Computed values

hexagonal V2AlC (vanadium aluminium carbide) (P63/mmc), diffusion of interstitial H by PBEsol on rescaled r2SCAN geometries (remark: not checked against measurements) => E_m in the (001) plane (w/o ZPE) 0.43 eV, ZPE-corrected (001) in-plane migration barrier (ZPE from r2SCAN) 0.47 eV
TiAl3 (I4/mmm), O migration by the interstitial mechanism by RPBE on rescaled r2SCAN geometries (remark: not checked against measurements) => E_m in the (001) plane (w/o ZPE) 0.27 eV, ZPE-corrected (001) in-plane migration barrier (ZPE from r2SCAN) 0.27 eV
hexagonal Co (cobalt metal) (P63/mmc), diffusion of interstitial B, FM spin configuration by PBEsol on rescaled RPBE geometries (remark: the same calculation in RPBE missed its lab check on diffusivities) => E_m in the (001) plane (w/o ZPE) 0.99 eV, migration barrier for diffusion within the (001) plane (with zero-point energy from RPBE) 0.96 eV
Ti2AlC (P63/mmc), H migration by the interstitial mechanism by PBEsol on rescaled r2SCAN geometries (remark: not checked against measurements) => E_m in the (001) plane (w/o ZPE) 0.37 eV, ZPE-corrected (001) in-plane migration barrier (ZPE from r2SCAN) 0.32 eV
hexagonal TiB2 (titanium diboride) (P6/mmm), diffusion of interstitial H by PBEsol on rescaled r2SCAN geometries (remark: not checked against measurements) => E_m in the (001) plane (w/o ZPE) 0.55 eV, ZPE-corrected (001) in-plane migration barrier (ZPE from r2SCAN) 0.53 eV
Ni2Al3 (P-3m1), C migration by the interstitial mechanism by r2SCAN+rVV10 on rescaled r2SCAN geometries (remark: not checked against measurements) => E_m in the (001) plane (w/o ZPE) 0.51 eV, ZPE-corrected (001) in-plane migration barrier (ZPE from r2SCAN) 0.47 eV
Ru2Al3 (I4/mmm), N migration by the interstitial mechanism by PBEsol on rescaled r2SCAN geometries (remark: not checked against measurements; reaching this path from the most stable site may cost more) => E_m in the (001) plane (w/o ZPE) 1.24 eV, ZPE-corrected (001) in-plane migration barrier (ZPE from r2SCAN) 1.21 eV
hexagonal Ru (elemental ruthenium) (P63/mmc), diffusion of interstitial Br by r2SCAN (remark: not checked against measurements; the small cell strains the interstitial, raising its energy; the small cell strains the saddle, raising its energy) => E_m in the (001) plane (w/o ZPE) 0.64 eV, energy barrier to diffusion parallel to the (001) plane including zero-point vibrational energy 0.63 eV
Ta2N (P-31m), O migration by the interstitial mechanism by RPBE on rescaled r2SCAN geometries (remark: not checked against measurements) => E_m in the (001) plane (w/o ZPE) 1.13 eV, ZPE-corrected (001) in-plane migration barrier (ZPE from r2SCAN) 1.11 eV
trigonal Ta2C (ditantalum carbide) (P-3m1), diffusion of interstitial H by r2SCAN+rVV10 on rescaled r2SCAN geometries (remark: not checked against measurements) => E_m in the (001) plane (w/o ZPE) 0.48 eV, ZPE-corrected (001) in-plane migration barrier (ZPE from r2SCAN) 0.46 eV